Simulation summary

ordered Hf0.5Zr0.5O2 [P2_1, #4], substitutional strontium impurity at the zirconium site (Sr(Zr)), alloy with ordered site occupancies, growth conditions best suited to forming the defect, μ_Sr − μ_Sr(elemental) = -5.72 eV, μ_Zr − μ_Zr(elemental) = -9.04 eV
functional: r2SCAN with HSE06 band edges
remark: not checked against measurements
formation energy with Fermi level at valence band top (charge +2): 3.22 eV
formation energy with Fermi level at valence band top (charge +1): 3.95 eV
formation energy with Fermi level at valence band top (charge 0): 4.45 eV
formation energy with Fermi level at valence band top (charge -2): 6.42 eV
formation energy with Fermi level in mid gap: 0.71 eV

cubic La2O3 [Ia-3, #206], substitutional tin impurity at the lanthanum site (Sn(La)), at the 8a Wyckoff position, CN = 6 (O), d_avg = 2.45 Å, growth conditions most favourable for incorporation, Δμ(Sn) = 0 eV, Δμ(La) = -4.47 eV, zero = pure element
functional: r2SCAN with HSE06 band edges
remark: not checked against measurements
formation energy with Fermi level at valence band top (charge +1): -1.74 eV
formation energy with Fermi level at valence band top (charge 0): 2.17 eV
formation energy with Fermi level at valence band top (charge -1): 4.80 eV
formation energy with Fermi level at valence band top (charge -2): 9.40 eV
formation energy with Fermi level at valence band top (charge -3): 13.84 eV
formation energy with Fermi level in mid gap: 0.72 eV